Q: What does r2SCAN molecular dynamics give for a recoiling B atom in BN (F-43m) (bonded to 4 N, 184-atom cell at 0 K, kicked about 3° off [111], 3° from pointing at a bonded neighbour, on a line that passes 0.1 Å from the N atom 1.6 Å ahead, one trajectory after a recoil of 39.1 eV)?
A: The final N_vac(B) is 0.00, the final N_vac(N) is 1, the number of displaced atoms remaining (interstitial, off-site or antisite) is 2, the number of atoms relocated to another lattice site of their own species is 0.00 and the final displacement of the primary knock-on atom is 0.1 Å.